amorphous SiO2 bearing 4.1 silicon-bound CH3 groups per square nanometer, C atom (in a molecule with no bond to the surface; bonded to 3 H and C; one of 4 alike) of intact adsorbed Si(OEt)4, coverage 0.69 × 10¹⁴ cm⁻² | r2SCAN+rVV10 (remark: one small patch, and a learned potential made the glass) | length of the C–H bond 1.09 Å | C-C bond distance 1.51 Å | z − z(top heavy atom of the adsorbate-free surface) -0.9 Å